{"compound": "Co3NiSi8 (cobalt nickel silicide)", "space_group": "Pm-3m, no. 221", "method": "PBEsol", "density of states N(E) averaged over approximately EF ± 0.4 eV [states/eV per atom]": 0.279}
{"compound": "Bi4S3Se3", "space_group": "P2/m, no. 10", "method": "vdW-DF-C09", "atomic volume [Å^3/atom]": 27.4}
{"compound": "SrHfCO", "space_group": "R3m", "system": "P substituting for O, 1 in 7", "method": "r²SCAN", "calculated largest eigenvalue gap in the neighborhood of the Fermi level [eV]": 0.856, "calculated gap between the highest occupied and lowest unoccupied levels [eV]": 0.000}
{"compound": "CHfN3Ti3", "space_group": "R3m, no. 160", "system": "neutral V_Hf defect, 32-atom cell, from the pure elements", "method": "optB86b-vdW", "remark": "doubtful: it includes the strain energy of another functional's geometry", "formation energy E_f [eV]": 5.24}